Within HSE06, Rb2PbSn2Se4 (space group C2/m) is found to have a mean separation ⟨d⟩ between tin and its 3 closest neighbors of 2.733 Å. Within PBEsol, monoclinic Eu$_2$Ca$_4$Sn$_3$Pb$_5$ (space group C2) is found to have a mean separation ⟨d⟩ between tin and its 3 closest neighbors of 2.986 Å and a mean separation ⟨d⟩ between lead and its 3 closest neighbors of 3.036 Å. Within PBEsol, monoclinic Ba$_3$Zn$_2$Sn$_2$Pb$_2$ (space group Cm) is found to have a mean separation ⟨d⟩ between tin and its 3 closest neighbors of 2.801 Å and a mean separation ⟨d⟩ between lead and its 3 closest neighbors of 2.831 Å.